Simulation summary

1. (001) CoAl surface (C2/m), 11.6 Å slab: r²SCAN theoretical bandgap 0.00 eV; vs lab value: bulk CoAl (Pm-3m): band gap 0 eV (metallic, no gap)
2. Cd3SSe2 (R3): MACE-MPA-0 (machine-learned potential) volume per atom 28.9 Å³ per atom